monoclinic HfO2 [P21/c], Cr dopant on a Hf site (CrHf), M_tot = 2 μ_B at q = +2, M_tot = 1 μ_B at q = +1 by DD-r2SCAN (remark: the same atoms are lower as another defect; the host also self-traps holes; such values missed their lab check) => vertical photoionization energy (hole release from charge +2) 1.90 eV